Computed values

orthorhombic Sn4IrRuCa2 (space group Amm2, #38); DFT-HSE06; density of states within about 0.4 eV of the Fermi level: 0.358 states/eV per atom
TiAgIn, (11-20) film, about 9 Å thick, with Mg for the outermost Ag; DFT-HSE06; calculated band gap: 0.00 eV
cubic Cu2Ti (space group Fd-3m, #227), Ta-on-Ti substitution (Ta(Ti)), sublattice concentration 1/8; PET-OMat-S (machine-learned potential); substitution energy: 0.55 eV
orthorhombic Au2V (space group Cmcm, #63); vdW-DF2; calculated band gap: 0.00 eV
orthorhombic Cu2SiSe3 (space group Cmc2_1, #36); DFT-r2SCAN; electron effective mass: 0.14 electron masses
orthorhombic Fe4CaSr3O12 (space group Amm2, #38), neutral Sr vacancy (V(Sr)) (site 3 of 3), 40-atom simulation cell; DFT-r2SCAN; mean outward shift of the defect site's first shell of neighbours: 0.051 Å; largest shift of a host atom: 0.075 Å
hexagonal Co6NbTi (space group P-6m2, #187), neutral Ti-on-Co antisite defect (Ti(Co)) (site 1 of 2), 24-atom simulation cell; DFT-PBEsol; mean outward shift of the defect site's first shell of neighbours: 0.052 Å; largest shift of a host atom: 0.150 Å
rhombohedral Zn2GeO4; r2SCAN+D3(BJ) (remark: doubtful); hole mass (harmonic mean over directions): 3.413 m_e
monoclinic MoWS3Se (space group Pm, #6); r2SCAN+rVV10; calculated smallest direct gap: 1.686 eV
BaHfAu2Ga2 (space group P-6m2), (11-20) surface, 8.9 Å film; vdW-DF3-opt1; density of states within about 0.2 eV of the Fermi level: 0.751 states/eV per atom
triclinic La6Sb2AsTe3 (space group P-1, #2), K-on-La substitution (K(La)) (next to 2 As, 1 Sb and 3 Te), sublattice concentration 1/18; DFT-r2SCAN; lattice constant a: 4.583 Å; lattice constant b: 9.202 Å; lattice constant c: 10.28 Å; mean distance from the doped site to its 6 nearest neighbours: 3.357 Å; change in volume per atom: 0.992 %
In5Te2Se2S (space group R3m), (11-20) surface, 8.3 Å film; optB88-vdW; work function: 4.56 eV
trigonal SnTiS3Se (space group P3m1, #156), neutral interstitial O atom (O(i)), 36-atom cell, chemical potentials of the pure elements; r2SCAN+D3(BJ); formation energy: -0.99 eV
rock-salt CrN; DFT-r2SCAN (remark: not the ground state); calculated band gap: 0.00 eV
AuSnSb (space group F-43m), Ge substituting for Sb, 1 in 8; DFT-r2SCAN; density of states within about 0.4 eV of the Fermi level: 0.393 states/eV per atom
tetragonal Al5Ir4Ti (space group P4/mmm, #123); mBEEF; density of states within about 0.2 eV of the Fermi level: 0.261 states/eV per atom